HSE06 run on diamond cubic Si, (Au(Si)–Te(Si)) defect complex, charge state +1, S = 1, approximately C_3v symmetry (remark: the ground state is unsure) finished: spin population summed over all Au atoms = 0.36 electrons, spin population summed over all Si atoms = 1.63 electrons, spin population summed over all Te atoms = 0.01 electrons